First-principles data

Task: estimate the PBEsol on HSE06 geometries result for the Sc_Zr-Nb_Zr complex in baddeleyite (ZrO2) (charge +1, spin 1/2, about C1 symmetry, nucleus: Nb with 7 O at 1.87 to 2.32 Å, part of the defect, 4.27 Å from the atom with the most spin) (remark: not checked against measurements; a lower, rearranged state exists).
Answer: ⁹³Nb quadrupole coupling constant e²Qq/h -57.8 MHz

Q: What does PBEsol on HSE06 geometries give for the Si_Hf-Nb_Hf complex in m-HfO2 (charge -2, spin 1/2, about C1 symmetry, nucleus: Nb with 7 O at 2.09 to 2.30 Å, part of the defect and with the most spin) (remark: not checked against measurements; may be spin-contaminated)?
A: The ⁹³Nb quadrupole coupling constant e²Qq/h is -37.0 MHz.